First-principles data

parallel bilayer of CdI2-type ZnBr2 on SnS2 sliding from AbC AbC to AbC BcA stacking, stacking listed bottom to top, anions in uppercase, layers strained to a common in-plane lattice constant by optB86b-vdW (remark: not checked against measurements; sensitive to the choice of valence shells) => interlayer binding energy per unit area in AbC AbC stacking 18.20 meV/Å², interlayer slip barrier from AbC AbC stacking 16.38 meV per unit cell, interlayer sliding barrier per area (AbC AbC start) 1.386 meV/Å², sliding barrier starting from the AbC BcA stacking configuration 10.11 meV per unit cell, peak interlayer shear stress out of AbC AbC stacking 300 MPa
a parallel bilayer of WS2 sliding from AbA BcB to AbA CaC stacking, at +1% biaxial strain, sites lettered from the bottom, anions in capitals by optB86b-vdW (remark: not checked against measurements; this method probably binds layers somewhat too strongly) => layer-layer binding energy 24.60 meV/Å², sliding activation barrier Ea 15.16 meV per unit cell, interlayer sliding barrier per unit area 1.709 meV/Å²